compound, space group, experimental value, method, theoretical band gap [eV]
CoTiSe4, P2/m, -, r2SCAN+rVV10, 0.00
PbEu2S3, P-3m1, -, HSE06, 1.24
W3MoTe2Se2S4, P3m1, -, HSE06, 0.00
LaSb, No. 123, "LaSb (NaCl type, Fm-3m): band gap = 0 eV (a metal, no gap)", HSE06, 0.00